Computed values

Compound & Symmetry & Method & Result \\
\hline
BaSr3Pd8 & R3m & DFT-r2SCAN & nearest neighbours (Pd–Pd) 2.77 Å; nearest neighbours (Sr–Pd) 3.24 Å; nearest neighbours (Ba–Pd) 3.28 Å \\
Pt3AgB & P-6m2, No. 187 & DFT-r2SCAN & nearest neighbours (Pt–B) 2.15 Å; nearest neighbours (Ag–Ag) 2.80 Å \\
YNi4Ge2 & P4_2/mnm, No. 136 & DFT-r2SCAN & nearest neighbours (Ni–Ge) 2.38 Å; nearest neighbours (Y–Ge) 2.86 Å \\
Li2UCl6 & P-31m, No. 162 & r2SCAN+U & nearest neighbours (Li–Cl) 2.58 Å; nearest neighbours (U–Cl) 2.65 Å \\
PbIn2Br8 & C2/c, No. 15 & r2SCAN+rVV10 & nearest neighbours (In–Br) 2.47 Å; nearest neighbours (Pb–Br) 3.04 Å \\
C15 HfW2 & - & DFT-r2SCAN & nearest neighbours (W–W) 2.68 Å; nearest neighbours (Hf–W) 3.15 Å \\
Ba3BiP & P2_1/c, No. 14 & r2SCAN+rVV10 & nearest neighbours (Ba–P) 3.13 Å; nearest neighbours (Ba–Bi) 3.51 Å \\
C6H12F6O8S4Sr & C2/c, No. 15 & r2SCAN+rVV10 & nearest neighbours (H–C) 1.09 Å; nearest neighbours (C–F) 1.33 Å; nearest neighbours (O–S) 1.45 Å; nearest neighbours (Sr–O) 2.57 Å \\
Mn4Fe8GeSi3 & R-3m, No. 166 & DFT-r2SCAN & nearest neighbours (Mn–Fe) 2.37 Å; nearest neighbours (Fe–Si) 2.40 Å; nearest neighbours (Fe–Ge) 2.42 Å \\
K2NaNbOF5 & I4mm, No. 107 & DFT-r2SCAN & nearest neighbours (Nb–O) 1.77 Å; nearest neighbours (Nb–F) 2.06 Å; nearest neighbours (Na–F) 2.22 Å; nearest neighbours (K–F) 2.87 Å \\
Ca2Pd4AlGe3 & P-4m2, No. 115 & DFT-r2SCAN & nearest neighbours (Pd–Ge) 2.47 Å; nearest neighbours (Pd–Al) 2.54 Å; nearest neighbours (Ca–Pd) 3.22 Å \\
AuScOSe & P222_1, No. 17 & DFT-r2SCAN & nearest neighbours (Sc–O) 2.12 Å; nearest neighbours (Au–Se) 2.38 Å \\